First-principles data

gaseous Cr(CO)5(SMe2), name: pentacarbonyl(dimethyl sulfide)chromium
functional: ωB97X-D3(BJ)
shortest center-to-ligand Cr-C distance: 1.861 Å
largest Cr–C separation between centre and ligand: 1.909 Å
Cr–S separation: 2.398 Å
smallest C–Cr–C bond angle: 89 °
maximum C-Cr-C angle: 178 °
smallest C–Cr–S valence angle: 89 °

homogeneous gas reaction GeCl<sub>4</sub> + GeH<sub>3</sub> → GeCl<sub>3</sub> + GeH<sub>3</sub>Cl (abstraction route)
functional: r²SCAN-D4//ωB97X-D3(BJ)
298 K reaction enthalpy: -29.6 kJ/mol

wurtzite Zn<sub>0.67</sub>Mg<sub>0.33</sub>O(0001) film sandwiched between Al-terminated CoAl(001) electrodes under short-circuit conditions, 8-cation-plane film, minority cations ordered in zigzag chains, CsCl-prototype CoAl strained to the film's in-plane lattice, single domain
functional: RPBE on r²SCAN+rVV10 geometries
remark: not checked against measurements; an interface reacted; sensitive to the k-mesh; carriers spilled into the film in r2SCAN+rVV10, so barriers and fields reflect a pinned band edge, not the interface
out-of-plane internal field E<sub>int</sub> in the film (positive if parallel to the polarization): -1.1 MV/cm

aqueous reaction Si(NH<sub>2</sub>)<sub>2</sub>(OH)-NH<sub>2</sub> + H<sub>3</sub>PO<sub>4</sub> + H<sub>3</sub>O⁺ (Si–N cleavage, silicon nitride cluster model), with 3 extra water molecules treated explicitly, 1 mol L⁻¹ preassembled etchant, via an associative pathway
functional: ωB97M-V/SMD//B3LYP-D4
remark: this method missed its lab check; ωB97M-V's Si-N barriers are far below those from measured etch rates
gas-phase ΔE<sub>el</sub> part of the activation Gibbs energy at 25 °C: 58.4 kJ/mol
implicit solvation contribution to the free energy barrier at 25 °C: 0.8 kJ/mol
ZPE part of the Gibbs barrier (25 °C): -13.4 kJ/mol
thermal enthalpy term in the activation free energy at 25 °C: 4.6 kJ/mol
contribution of the entropy of activation to ΔG‡ at 25 °C (−TΔS‡): -10.5 kJ/mol

bare Au(111), ordered monolayer of the carboxylic acid C11H5F17O2 (R-COOH → RCOO* + ½ H2, R = 1H,1H,2H,2H-perfluorodecyl), 3.43 molecules per nm², 1 per cell
functional: rev-vdW-DF2
remark: without the herringbone reconstruction
total number of gauche linkages in the tails: 0 per cell
avg. no. of bonds to substrate: 2 per molecule
mean bond length between adsorbate O and surface Au: 2.25 Å

low-density amorphous SiO<sub>2</sub> network, reaction Si-O + HCl → Si-Cl + H-O of one molecule with one Si-O bond, in the product for a single 1.64 Å bond picked because its product lies low, with 4 O on the attacked Si and 2 Si on the leaving O at 134° to the bond
functional: r²SCAN+rVV10
remark: the glass is a bond-switching model
QTAIM charge of the attacked Si center: 3.20 e
Bader charge on the leaving O atom: -1.46 e
q<sub>Bader</sub>(Cl of the molecule): -0.75 e
Bader charge on the transferred H atom: 0.65 e

TiAl (P4/mmm), interstitial Cl, most stable site, Cl next to 1 Al and 4 Ti, host Al displaced off the lattice sites
functional: r²SCAN
remark: run without spin, though r2SCAN would give the crystal moments; rough, from a coarse k-mesh
defect relaxation volume: 22.5 Å³

amorphous indium zinc oxide with an atomic In:Zn ratio of 1:1, In atom (with a share of the trapped electrons; neighbours O at 2.10, 2.13 and 2.24 Å; nearest metal In at 3.11 Å; 2.22 Å from the defect) at interstitial H (charge -1; as a hydroxyl; nearest metals In at 2.2 Å, Zn at 2.3 Å, Zn at 2.3 Å, Zn at 2.5 Å and Zn at 2.8 Å)
functional: r²SCAN
remark: a learned potential made the glass; it may ionize in a larger cell; metals trap two of the electrons, and in HSE06 such forms are almost never as stable as charge +1
additional s electron count in the atom's sphere compared with its defect-free value: 0.20